DFT results

## In2AlGaSe6 [P1]
evGW@r2SCAN results
calculated band gap: 2.49 eV

## Mg2Sc2Ni [I4/mmm], +2% (001) biaxial strain
DFT (r2SCAN) results
density of states within about 0.2 eV of the Fermi level: 0.504 states/eV per atom
energy relative to the unstrained cell: 4.836 meV/atom
mean in-plane stress, positive in tension: 2.051 GPa

## Mg2SiO4 [P-3m1], under biaxial strain of +3% in the (0001) plane, other dimensions fixed
TASK results
calculated smallest direct gap: 7.126 eV
experiment: unstrained Mg2SiO4 (forsterite, olivine, Pnma): band gap = 8.8 eV (approximate)

## SnH4 [C2/c], 2 GPa
r2SCAN+D3(BJ) results
remark: without LO-TO splitting
highest zone-center phonon frequency: 1970 cm⁻¹

## B2Al3As5 [I-4m2]
DD-PBE0+SOC results
calculated band gap: 1.08 eV

## LaTi2Ni [P4/mmm]
PET-OMat-S (machine-learned potential) results
volume: 19.0 Å³ per atom

## Pd2AuAl [P4/mmm]
PET-OMat-S (machine-learned potential) results
remark: without LO-TO splitting
highest zone-center phonon frequency: 304 cm⁻¹

## K3RbSn2As4 [Cm]
hybrid DFT (HSE06) results
highest zone-centre vibration of the computed cell: 236.6 cm⁻¹